Crystal & Case & Method & Remark & Result \\
\hline
InGaZnO₄ in the amorphous phase & In atom (neighbours O at 2.18, 2.20, 2.22, 2.22, 2.25 and 2.32 Å; nearest metal Zn at 3.06 Å; 3.92 Å from the defect) at an O vacancy (charge +1; the missing O was bonded to 2 In and 2 Zn; nearest metals In at 2.1 Å, Zn at 2.4 Å, In at 2.4 Å, Zn at 2.8 Å and Zn at 3.8 Å) & r²SCAN & a learned potential made the glass; it may ionize in a larger cell; this form is never the stable one in HSE06 & atomic s spin population ρs in the PAW sphere 0.013 electrons; p contribution to the atom's net spin in its projector augmented-wave (PAW) sphere 0.003 electrons; d-orbital spin population in the atom's PAW sphere 0.000 electrons \\
CH₃CH(CH₃)N surface species on a NiSi₂(111) slab with silicon termination & - & rev-vdW-DF2 & - & q_ads (Bader) -1.25 e; ΔΦ (after minus before adsorption) at one adsorbate per 1.15 nm² -0.47 eV; highest harmonic wavenumber of the adsorbate 3011 cm-1 \\
clean molybdenum (110) surface & reaction [C5H4N]* + Mo(NtBu)2(NMe2)2 → NMe2* + [C5H4N]Mo(NtBu)2(NMe2)* (Mo(NtBu)2(NMe2)2 = bis(tert-butylimido)bis(dimethylamido)molybdenum) at a full inhibitor layer of pyridine (bound by pyridine → C5H4N* + ½ H2; 4.6 per nm²), less one molecule per cell,, simulation cell cross-section 1.54 nm² & rev-vdW-DF2//r²SCAN+rVV10 & not checked against measurements & reaction energy from the separated reactants to the adsorbed products 1.29 eV \\
hydroxylated monoclinic HfO₂(-111) with terminal and bridging OH densities of 2.3 and 2.3 nm⁻² respectively & band of the antisymmetric Hf-O stretch of O bonded to two Hf (mixed with the skeletal bend at Hf bonded to seven O; one mode per cell) at the reacting site after the step O-H* + Hf(OMe)4 → O-Hf(OMe)3* + MeOH, supercell cross-section 1.3 nm² & rev-vdW-DF2 & the product may have lower forms & d_avg of the bonds involved in the stretching mode 1.943 Å \\